First-principles data

Formula & Space group & Theory & Result \\
\hline
tetragonal dicesium disulfide & No. 92 & r2SCAN+rVV10 & mean net atomic charge of Cs from Bader analysis 0.79 e; mean net atomic charge of S from Bader analysis -0.79 e \\
CuMnP2O7 & C2 & r2SCAN+U & mean net atomic charge of Cu from Bader analysis 1.30 e; mean net atomic charge of Mn from Bader analysis 1.64 e; mean net atomic charge of P from Bader analysis 3.90 e; mean net atomic charge of O from Bader analysis -1.53 e \\
tetragonal TiSnAs & No. 129 & r²SCAN & mean net atomic charge of Ti from Bader analysis 1.42 e; mean net atomic charge of Sn from Bader analysis -0.03 e; mean net atomic charge of As from Bader analysis -1.38 e \\
monoclinic AgCrTeO6 & No. 9 & r²SCAN & mean net atomic charge of Ag from Bader analysis 1.13 e; mean net atomic charge of Cr from Bader analysis 2.07 e; mean net atomic charge of Te from Bader analysis 3.38 e; mean net atomic charge of O from Bader analysis -1.10 e \\
trigonal Li2CdO2 & No. 164 & r²SCAN & mean net atomic charge of Li from Bader analysis 0.88 e; mean net atomic charge of Cd from Bader analysis 1.18 e; mean net atomic charge of O from Bader analysis -1.47 e \\
tetragonal EuOsIrSi2 & No. 119 & r²SCAN & mean net atomic charge of Eu from Bader analysis 1.44 e; mean net atomic charge of Os from Bader analysis -1.39 e; mean net atomic charge of Ir from Bader analysis -1.59 e; mean net atomic charge of Si from Bader analysis 0.77 e \\
cubic Li3Hg & No. 225 & r²SCAN & mean net atomic charge of Li from Bader analysis 0.85 e; mean net atomic charge of Hg from Bader analysis -2.54 e \\
Sc2PTe & P63/mmc & r²SCAN & mean net atomic charge of Sc from Bader analysis 1.63 e; mean net atomic charge of P from Bader analysis -1.96 e; mean net atomic charge of Te from Bader analysis -1.30 e \\
monoclinic Ca3Ce2PuN6 & No. 12 & r²SCAN & mean net atomic charge of Ca from Bader analysis 1.46 e; mean net atomic charge of Ce from Bader analysis 1.97 e; mean net atomic charge of Pu from Bader analysis 2.02 e; mean net atomic charge of N from Bader analysis -1.72 e \\
monoclinic Sr2PdBi2 & No. 12 & r2SCAN+rVV10 & mean net atomic charge of Sr from Bader analysis 1.36 e; mean net atomic charge of Pd from Bader analysis -0.85 e; mean net atomic charge of Bi from Bader analysis -0.93 e \\
monoclinic Rb2Ta3Cl9 & No. 12 & r2SCAN+rVV10 & mean net atomic charge of Rb from Bader analysis 0.87 e; mean net atomic charge of Ta from Bader analysis 1.43 e; mean net atomic charge of Cl from Bader analysis -0.67 e \\
hexagonal Nb4SnC2Se & No. 187 & r²SCAN & mean net atomic charge of Nb from Bader analysis 1.39 e; mean net atomic charge of Sn from Bader analysis -0.67 e; mean net atomic charge of C from Bader analysis -1.89 e; mean net atomic charge of Se from Bader analysis -1.10 e \\
monoclinic LiAgHfTe3 & No. 11 & r2SCAN+rVV10 & mean net atomic charge of Li from Bader analysis 0.90 e; mean net atomic charge of Ag from Bader analysis 0.02 e; mean net atomic charge of Hf from Bader analysis 1.84 e; mean net atomic charge of Te from Bader analysis -0.92 e \\
tetragonal LaRh2Sn2 & No. 139 & r²SCAN & mean net atomic charge of La from Bader analysis 1.57 e; mean net atomic charge of Rh from Bader analysis -0.79 e; mean net atomic charge of Sn from Bader analysis 0.01 e \\
Y4N2Te3 & P21/c & r2SCAN+rVV10 & mean net atomic charge of Y from Bader analysis 1.94 e; mean net atomic charge of N from Bader analysis -1.86 e; mean net atomic charge of Te from Bader analysis -1.35 e \\
LaAg2MnCl8 & P-1 & r2SCAN+U+rVV10 & mean net atomic charge of Ag from Bader analysis 0.63 e; mean net atomic charge of La from Bader analysis 2.14 e; mean net atomic charge of Mn from Bader analysis 1.59 e; mean net atomic charge of Cl from Bader analysis -0.62 e \\
BaSrRh2Si2 & P4mm & r2SCAN+rVV10 & mean net atomic charge of Ba from Bader analysis 1.04 e; mean net atomic charge of Sr from Bader analysis 1.11 e; mean net atomic charge of Rh from Bader analysis -1.05 e; mean net atomic charge of Si from Bader analysis -0.02 e \\
rhombohedral La2Cu15Ag2 & No. 166 & r²SCAN & mean net atomic charge of La from Bader analysis 1.53 e; mean net atomic charge of Cu from Bader analysis -0.18 e; mean net atomic charge of Ag from Bader analysis -0.19 e \\
orthorhombic Ba5LaSi6 & No. 62 & r²SCAN & mean net atomic charge of Ba from Bader analysis 1.06 e; mean net atomic charge of La from Bader analysis 1.33 e; mean net atomic charge of Si from Bader analysis -1.10 e \\
tetragonal Ca5Pt3 & No. 140 & r²SCAN & mean net atomic charge of Ca from Bader analysis 1.29 e; mean net atomic charge of Pt from Bader analysis -2.14 e \\
Rh3GaB & P63/mmc & r²SCAN & mean net atomic charge of Rh from Bader analysis -0.30 e; mean net atomic charge of Ga from Bader analysis 0.59 e; mean net atomic charge of B from Bader analysis 0.32 e \\
monoclinic K3TlLa2O6 & No. 12 & r²SCAN & mean net atomic charge of K from Bader analysis 0.81 e; mean net atomic charge of Tl from Bader analysis 1.43 e; mean net atomic charge of La from Bader analysis 2.07 e; mean net atomic charge of O from Bader analysis -1.34 e \\
V3O4F2 & P21 & r2SCAN+U & mean net atomic charge of V from Bader analysis 2.07 e; mean net atomic charge of O from Bader analysis -1.16 e; mean net atomic charge of F from Bader analysis -0.78 e \\
triclinic LaAt4 & No. 2 & r2SCAN+rVV10 & mean net atomic charge of La from Bader analysis 1.76 e; mean net atomic charge of At from Bader analysis -0.44 e \\